DFT results

Task: estimate the transition-state theory on optB88-vdW//r2SCAN+rVV10 result for MoO2Cl2 adsorbed on a full inhibitor layer of dichlorodimethylsilane (bound by SiMe2Cl2 + H* → SiC2H6Cl* + HCl; 2.8 per nm²) on a-SiO2 (4.1 OH/nm²) (1.45 nm² supercell) (remark: not checked against measurements; one patch of a glass that a learned potential made; the slab has a lower form; with estimated vibrations).
Answer: log10 of the first-order rate constant for molecular desorption in s⁻¹ at 250 °C 12.4